Crystal	Symmetry	Case	Theory	Result
Nb<sub>3</sub>CN<sub>2</sub>	No. 193	compare: mixture	RPBE against the same mixture	ΔE<sub>RPBE</sub> vs. competing-phase mixture 48 meV per atom
Ga<sub>2</sub>ZnMn<sub>4</sub>Ti	No. 141	-	PBEsol	calculated electronic band gap 0.00 eV